formula, symmetry, system, theory, remark, result
MgHfZrAg, P4mm, -, MACE-MPA-0 (machine-learned potential), without LO-TO splitting, highest phonon wavenumber at q = 0 (without LO–TO splitting) 199 cm^-1
YFeGe, I4/mmm, "(100) surface, 6.0 Å film", r²SCAN, doubtful, work function 3.61 eV
Cu5La2Ni4Pd, "Cmmm, No. 65", -, MACE-MPA-0 (machine-learned potential), -, polycrystalline transverse sound velocity 2.325 km/s; Debye temperature ΘD from the average sound velocity 310.0 K
HfN2Ti, "I41/amd, No. 141", "neutral Ti vacancy, supercell size: 32 atoms, reference: pure elements", WC, doubtful: it includes the strain energy of another functional's geometry, formation energy 2.86 eV